Simulation summary

According to HSE06+D3(BJ), As₄O₂Se₃S [P1, #1] has a hole mass (harmonic mean over directions) of 0.250 m_e, a shear modulus (Hill average) of 13.96 GPa, a Young's modulus (Hill average) of 34.31 GPa, a highest zone-centre vibration of the computed cell of 756.3 cm⁻¹ and a Poisson's ratio (Hill average) of 0.229.
At the GGA-PBEsol level, Mg₂Cd₄SeSTe₄ [Cm, #8] shows a hole mass (harmonic mean over directions) of 0.214 m_e, a shear modulus (Hill average) of 14.33 GPa, a Young's modulus (Hill average) of 38.64 GPa, a highest zone-centre vibration of the computed cell of 266.5 cm⁻¹, an energy of mixing from MgCd2STe2 and MgCd2SeTe2 in the P3m1 structure of -0.794 meV/atom and a Poisson's ratio (Hill average) of 0.348.
At the r²SCAN level, Sc2Hf2O7 [C2/m] shows a hole mass (harmonic mean over directions) of 2.011 m_e.
According to MS2, Rb2CaClI3 [Immm] (remark: doubtful) has a hole mass (harmonic mean over directions) of 1.643 m_e.
At the GGA-PBEsol level, Cs₂AuCl [R3̄m, #166] (remark: doubtful) shows a hole mass (harmonic mean over directions) of 2.305 m_e.
According to r²SCAN, BaSrMo2O8 [I-4m2] (remark: doubtful) has a hole mass (harmonic mean over directions) of 2.586 m_e.
At the GGA-PBEsol level, Li₃PTe₄ [P4̄3m, #215] shows a hole mass (harmonic mean over directions) of 1.347 m_e, a shear modulus (Hill average) of 2.64 GPa, a Young's modulus (Hill average) of 6.99 GPa, an elastic constant C11 of 13.61 GPa and an elastic constant C12 of 3.05 GPa.
At the AM05 level, CuAl₄InO₈ [R3m, #160] (remark: doubtful) shows a hole mass (harmonic mean over directions) of 4.850 m_e.
According to r²SCAN, BeGePAs [Cc, #9] has a hole mass (harmonic mean over directions) of 0.231 m_e.
According to MGGAC, Sr₄CdO₅ [I4/mmm, #139] (remark: doubtful) has a hole mass (harmonic mean over directions) of 2.498 m_e.
At the r²SCAN level, Au3PSe4 [Pmn21] (remark: doubtful) shows a hole mass (harmonic mean over directions) of 0.638 m_e.
According to TASK, Al₂GeS [I4̄2d, #122] has a hole mass (harmonic mean over directions) of 0.563 m_e.
According to r²SCAN+SOC, Ba₄N₂FBr [R3̄m, #166] has a hole mass (harmonic mean over directions) of 2.592 m_e.
According to GGA-PBEsol, Al2AsSb [Pmm2] has a hole mass (harmonic mean over directions) of 0.287 m_e, a shear modulus (Hill average) of 33.25 GPa, a Young's modulus (Hill average) of 84.48 GPa, a Poisson's ratio (Hill average) of 0.271 and a Vickers hardness (empirical estimate) of 5.020 GPa.
According to LDA, Ba2CN2Cl2 [C2/m] (remark: doubtful) has a hole mass (harmonic mean over directions) of 1.957 m_e.
According to r²SCAN+SOC, Rb₂AuBi [Cmcm, #63] (remark: doubtful) has a hole mass (harmonic mean over directions) of 0.732 m_e.